Simulation summary

Compound & Space group & Case & Functional & Result \\
\hline
antiperovskite Ba$_{3}$SnO & - & biaxially strained by +3.6% in the (110) plane & r²SCAN & energy relative to the unstrained cell 20.97 meV/atom; mean in-plane stress, positive in tension 2.762 GPa \\
CoPtAl$_{2}$ & P2$_{1}$, monoclinic & uniaxially strained by -1.5% along [100] & PET-OMat-S (machine-learned potential) & energy relative to the unstrained cell 1.872 meV/atom; uniaxial stress, positive in tension -2.976 GPa \\